First-principles data

- Ti3RuNb2 (P63/mmc): PET-OMat-S (machine-learned potential) elastic constant C44 63.51 GPa, ν (Hill average) 0.301, longitudinal sound velocity v_l (polycrystalline) 6.005 km s⁻¹, aggregate shear-wave velocity V_S 3.201 km s⁻¹, Debye temperature (elastic) 415.8 K
- Fe5Ga2Sn (I4/mmm): MACE-MPA-0 (machine-learned potential) (remark: doubtful: it relaxed to a cell whose proportions differ from the given one's by over 8%) elastic constant C44 88.64 GPa, ν (Hill average) 0.380, longitudinal sound velocity v_l (polycrystalline) 4.702 km s⁻¹, aggregate shear-wave velocity V_S 2.066 km s⁻¹, Debye temperature (elastic) 293.5 K
- BaLaPt (P4/nmm): DFT (PBEsol) elastic constant C44 3.19 GPa, ν (Hill average) 0.398